First-principles data

* orthorhombic Pd$_{2}$Hg (space group Pnma): GGA-PBEsol phonon-limited resistivity at 300 K along the best direction 3.71 μΩ cm, ratio of the highest to the lowest resistivity by direction 2.06, phonon-limited resistivity at 77 K by Ziman's formula 0.86 μΩ cm, rise of the phonon-limited resistivity with temperature at 300 K 0.351 % per K, Drude lifetime of the electrons at 300 K 50.9 fs, plasma energy in PBEsol 4.55 eV
* kyawthuite (BiSbO$_{4}$): r2SCAN, of the electrons alone, at long wavelengths refractive index 2.225, birefringence 0.112
* rhombohedral TaBC$_{2}$ (space group R-3m): r²SCAN net moment 0.00 μB per atom
* PbThTe (space group P4/nmm): phonons alone in PBEsol, at 300 K mean free path of electrons at 300 K 19.8 nm